1. the reaction SiHF2* → SiHF* + F* on Ni-terminated δ-Ni2Si(100) (axes b < a < c): RPBE//rev-vdW-DF2 (remark: not checked against measurements) reaction energy (each species adsorbed separately) 0.80 eV
2. hydrogenated amorphous silicon carbonitride (a-SiCN:H, 39 at.% H, Si₃₆N₂₂C₂₈H₅₄ cell), reaction Si-C + H2 → Si-H + H-C of one molecule with one Si-C bond, one site picked for a low-lying TS, d(Si–C) = 1.95 Å, attacked Si bound to 2 N + 2 C, leaving C to 1 H + 3 Si, ∠Si–C–X = 85°, 108°, 122°: rev-vdW-DF2 on r2SCAN+rVV10 geometries (remark: the same calculation in r2SCAN+rVV10 missed its lab check on reaction energies; the glass is a bond-switching model) reaction energy (from the free gas and the empty glass, negative if favourable) -0.40 eV
3. reaction CHC* → C2* + H* on Si-terminated ZrSi2(021) (axes c < a < b): RPBE//rev-vdW-DF2 (remark: not checked against measurements) reaction energy (each species adsorbed separately) 0.05 eV
4. a-Si₃N₄ slab terminated by NH₂ (4.3 nm⁻²) and NH (4.3 nm⁻²), reaction [C4H11O3Si]* + Mo(CO)6 → [C4H11O3Si]Mo(CO)5* + CO at a full inhibitor layer of butyltrihydroxysilane (bound by Si(nBu)(OH)3 + NH2* → SiC4H11O3* + NH3; 3.4 per nm²), less one molecule per cell,, 1.16 nm² surface unit cell: r2SCAN+rVV10 (remark: not checked against measurements; its edge-sharing tetrahedra may be unusually reactive; one patch of a glass that a learned potential made; the reference layer relaxed to a lower form; the separated products may be too high; the slab has a lower form) reaction energy (from the separated reactants to the separated products) 0.33 eV
5. otherwise bare Si(001)-(2×1) with one As atom immediately beneath the site, reaction Cl* + H* → HCl(g) (recombinative desorption) at neighbouring atoms of two dimers in one row (Si-Cl and Si-H), surface cell area 2.36 nm²: RPBE//r2SCAN+rVV10 (remark: not checked against measurements) reaction energy (to the separated products) 2.28 eV
6. reaction Si2H6* → 2 SiH3* on Si-terminated C54-TiSi2(111) precovered with 8.8 Si per nm², 1.36 nm² surface supercell: RPBE//rev-vdW-DF2 (remark: not checked against measurements) reaction energy (each species adsorbed separately) -0.84 eV
7. clean Ge(001)-2×1, strained by −1.5% in its plane, reaction BH3(g) → BH2* + H* (dissociative adsorption) at the two atoms of one dimer (bare Ge and bare Ge), 2.48 nm² cell: r2SCAN+rVV10 (remark: not checked against measurements; other bonds change too) reaction energy (from the separated reactants to the product) -1.49 eV
8. reaction Ir(CH3C(O)CHC(CH2)O)(CO)2* → Ir(CO)2* + CH3C(O)CHC(CH2)O* on Si-terminated IrSi(011) (axes b < a < c): RPBE//rev-vdW-DF2 (remark: this method puts whole depositions too far uphill; a bond is so stretched that an adsorbate may be little more than its pieces) reaction energy (each species adsorbed separately) -0.84 eV
9. bare Cu(111) surface, reaction Ru(tmm)(CO)3 → Ru(tmm)(CO)2* + CO* (Ru(tmm)(CO)3 = tricarbonyl(trimethylenemethane)ruthenium) at a full inhibitor layer of acetylacetone (enol) (bound by Hacac → C5H7O2* + ½ H2; 2.7 per nm²), less one molecule per cell,, 1.48 nm² surface unit cell: r2SCAN+rVV10 (remark: not checked against measurements; the inhibitors move aside, over an unknown barrier) reaction energy (from the separated reactants to the adsorbed products) -1.48 eV
10. dissociation of adsorbed CH₂C(CH)O into adsorbed CH₂C(C)O and H on Pt(111): rev-vdW-DF2 (remark: not checked against measurements) reaction energy (each species adsorbed separately) -0.04 eV
11. otherwise clean 2×1-reconstructed Si(001) under an in-plane strain of −1.5%, reaction SiH2Cl* → SiHCl* + H* (decomposition of an adsorbed fragment; the group's H moves to a surface Si atom that is three or more bonds from its site, and its Si atom bonds to a surface Si atom that is two bonds from its site) at the two atoms of one dimer (Si-SiH2Cl and Si-Cl), surface cell area 2.29 nm²: HSE06-D3(BJ)//r2SCAN+rVV10 (remark: not checked against measurements) reaction energy -0.84 eV
12. breakdown of CHCHCHCHCCHC already adsorbed on rhodium (111) into CHCHCCHC* and C₂H₂*: optB88-vdW//rev-vdW-DF2 (remark: not checked against measurements) reaction energy (each species adsorbed separately) 0.34 eV